Computed values

The Si_{Hf}-Si_{Hf} complex in o-HfO2 (Pca21, orthorhombic) (charge -1, spin 1/2, about C1 symmetry, nucleus: O with 3 Hf at 2.05 to 2.19 Å, 2.74 Å from the atom with the most spin) was studied in DD-PBE0 on HSE06 geometries (remark: this charge is never the stable one; the electron may be partly the host's own), where its isotropic part of the ¹⁷O hyperfine tensor equals -19.5 MHz, its anisotropic ¹⁷O hyperfine coupling constant b (A∥ = a + 2b) equals -3.25 MHz, its ¹⁷O nuclear quadrupole coupling e²Qq/h equals 1.86 MHz and its site spin magnetisation (Voronoi-cell integration) equals 0.033 electrons.
The S_{O}-Fe_{Ga} complex in β-Ga2O3 (C2/m, monoclinic) (charge +2, spin 5/2, on the O site with 3 Ga at a mean 1.91 Å and the Ga site with 6 O at a mean 2.00 Å, about C1 symmetry, nucleus: O with 2 Ga at 1.84 to 1.96 Å and 1 Fe at 1.94 Å, 1.94 Å from the atom with the most spin) was studied in r2SCAN on HSE06 geometries (remark: in a test radical the isotropic part was over 25% off the all-electron value), where its isotropic part of the ¹⁷O hyperfine tensor equals -16.1 MHz and its anisotropic ¹⁷O hyperfine coupling constant b (A∥ = a + 2b) equals -2.41 MHz.
The Zn_{Al}-N_{O} complex in α-Al2O3 (R-3c, rhombohedral) (charge +1, spin 1/2, about C1 symmetry, nucleus: O with 4 Al at 1.85 to 2.01 Å, 2.59 Å from the atom with the most spin) was studied in HSE06 (remark: this charge is never the stable one), where its isotropic part of the ¹⁷O hyperfine tensor equals -15.7 MHz, its anisotropic ¹⁷O hyperfine coupling constant b (A∥ = a + 2b) equals -7.84 MHz, its ¹⁷O nuclear quadrupole coupling e²Qq/h equals 2.17 MHz, its asymmetry of the EFG tensor equals 0.42, its site spin magnetisation (Voronoi-cell integration) equals 0.043 electrons and its l = 0 projected spin population in the atom's PAW sphere equals 0.002 electrons.
The Sc_{Mg}-Ga_{Mg} complex in MgO (charge -1, spin 1/2, about C2v symmetry, nucleus: O with 4 Mg at 1.89 to 2.14 Å and 1 Sc at 2.15 Å, 2.15 Å from the atom with the most spin, mean of 2 alike) was studied in r2SCAN on HSE06 geometries (remark: in a test radical the isotropic part was over 25% off the all-electron value), where its isotropic part of the ¹⁷O hyperfine tensor equals -6.01 MHz and its anisotropic ¹⁷O hyperfine coupling constant b (A∥ = a + 2b) equals -3.26 MHz.
Within DD-PBE0 on HSE06 geometries, Cr_{Zr} in m-ZrO2 (charge 0, spin 1, about C1 symmetry, nucleus: O with 3 Zr at 2.06 to 2.15 Å, 2.8 Å from the atom with the most spin) is found to have an isotropic part of the ¹⁷O hyperfine tensor of -2.46 MHz, an anisotropic ¹⁷O hyperfine coupling constant b (A∥ = a + 2b) of -1.09 MHz, a ¹⁷O nuclear quadrupole coupling e²Qq/h of 1.99 MHz and a site spin magnetisation (Voronoi-cell integration) of 0.009 electrons.
Within PBEsol on HSE06 geometries, Co_{Ti} in anatase (TiO2) (charge 0, spin 1/2, about C2v symmetry, nucleus: O with 1 Co at 1.92 Å and 2 Ti at 1.92 Å, 1.92 Å from the atom with the most spin) (remark: a lower, rearranged state exists) is found to have an isotropic part of the ¹⁷O hyperfine tensor of 0.40 MHz, an anisotropic ¹⁷O hyperfine coupling constant b (A∥ = a + 2b) of 1.64 MHz and a site spin magnetisation (Voronoi-cell integration) of -0.013 electrons.
Within HSE06, the F_{O}-F_{O} complex in HfZrO4 (Pc, monoclinic) (polar orthorhombic phase, Hf and Zr in alternate (001) planes, charge +1, spin 1/2, on the O site with 1 Hf and 2 Zr at a mean 2.11 Å and the O site with 2 Hf and 1 Zr at a mean 2.11 Å, about C1 symmetry, nucleus: O with 2 Hf at 2.02 to 2.15 Å and 1 Zr at 2.14 Å, 3.52 Å from the atom with the most spin) (remark: this charge is never the stable one) is found to have an isotropic part of the ¹⁷O hyperfine tensor of -16.9 MHz, an anisotropic ¹⁷O hyperfine coupling constant b (A∥ = a + 2b) of -2.40 MHz, a ¹⁷O nuclear quadrupole coupling e²Qq/h of 1.80 MHz, an asymmetry of the EFG tensor of 0.41, a site spin magnetisation (Voronoi-cell integration) of 0.040 electrons and a l = 0 projected spin population in the atom's PAW sphere of 0.002 electrons.
Within HSE06, the H_{i}-Al_{Si} complex in hafnon (HfSiO4) (charge +1, spin 1/2, about C1 symmetry, nucleus: O with 1 Si at 1.63 Å and 2 Hf at 2.12 to 2.33 Å, 2.67 Å from the atom with the most spin) is found to have an isotropic part of the ¹⁷O hyperfine tensor of -9.62 MHz, an anisotropic ¹⁷O hyperfine coupling constant b (A∥ = a + 2b) of -10.4 MHz, a ¹⁷O nuclear quadrupole coupling e²Qq/h of 3.17 MHz, an asymmetry of the EFG tensor of 0.64, a site spin magnetisation (Voronoi-cell integration) of 0.058 electrons and a l = 0 projected spin population in the atom's PAW sphere of 0.002 electrons.
Within DD-PBE0 on HSE06 geometries, Al on Si's site next to interstitial Na in alpha-quartz SiO2 (P3221) (charge +1, spin 1/2, about C1 symmetry, nucleus: O with 2 Si at 1.60 to 1.63 Å, 2.57 Å from the atom with the most spin) (remark: HSE06, which gave the structure, may spread the hole too far) is found to have an isotropic part of the ¹⁷O hyperfine tensor of -12.6 MHz, an anisotropic ¹⁷O hyperfine coupling constant b (A∥ = a + 2b) of -8.56 MHz, a ¹⁷O nuclear quadrupole coupling e²Qq/h of -5.40 MHz and a site spin magnetisation (Voronoi-cell integration) of 0.043 electrons.
The Ti_{In}-C_{O} complex in bixbyite In2O3 (charge +2, spin 1/2, on the In site with 6 O at a mean 2.19 Å, about C1 symmetry, nucleus: O with 4 In at 2.11 to 2.25 Å, 3.45 Å from the atom with the most spin) was studied in DD-PBE0 on HSE06 geometries, where its isotropic part of the ¹⁷O hyperfine tensor equals -9.94 MHz, its anisotropic ¹⁷O hyperfine coupling constant b (A∥ = a + 2b) equals -3.78 MHz, its ¹⁷O nuclear quadrupole coupling e²Qq/h equals 1.79 MHz and its site spin magnetisation (Voronoi-cell integration) equals 0.024 electrons.
Ir on Ge's site in rutile GeO2 (P42/mnm) (charge 0, spin 1/2, about D2h symmetry, nucleus: O with 3 Ge at 1.86 to 1.92 Å, 3.47 Å from the atom with the most spin, mean of 4 alike) was studied in r2SCAN on HSE06 geometries (remark: in a test radical the isotropic part was over 25% off the all-electron value), where its isotropic part of the ¹⁷O hyperfine tensor equals 0.87 MHz and its anisotropic ¹⁷O hyperfine coupling constant b (A∥ = a + 2b) equals 0.31 MHz.